{"formula": "low-density non-crystalline InGaZnO4 (mass density 5.24 g/cm³)", "case": "O atom (bonded to 1 Ga and 2 Zn; 3.55 Å from the defect) at interstitial H (charge +1; as a hydroxyl; nearest metals Ga at 2.3 Å, Zn at 2.6 Å, In at 2.6 Å, Zn at 3.1 Å and Zn at 3.4 Å)", "xc": "HSE06 on r2SCAN geometries", "remark": "such values missed their lab check; a learned potential made the glass", "nuclear quadrupole coupling constant C_Q of ¹⁷O [MHz]": 5.20}